Simulation summary

| compound | theory | distance to the nearest Rh atom (at the easiest hop's saddle) [Å] | height above the clean surface's outermost atom (at the easiest hop's saddle) [Å] | Bader charge (at the easiest hop's saddle) [e] | magnitude of its Hirshfeld spin moment (at the easiest hop's saddle) [μB] |
|---|---|---|---|---|---|
| Sn adatom on Rh(111) | PBEsol | 2.56 | 2.16 | 0.55 | 0.00 |